Computed values

## a-GaZnO (Ga:Zn = 1:1), O atom (bonded to 2 Ga and 1 Zn; 3.51 Å from the defect) at interstitial H (charge -1; as a hydroxyl; nearest metals Zn at 2.3 Å, Zn at 2.4 Å, Ga at 2.6 Å, Zn at 2.9 Å and Ga at 2.9 Å)
HSE06 on r2SCAN geometries results
remark: such values missed their lab check; a learned potential made the glass; metals trap two of the electrons; includes a lasting rearrangement of the glass
quadrupole coupling C_Q of ¹⁷O: 5.33 MHz